DFT results

When KMoOsO$_{6}$ (P$\bar{3}$1c, trigonal) is calculated with N12 (remark: doubtful: it includes the strain energy of another functional's geometry), the energy relative to the P312 order is -0.032 meV/atom.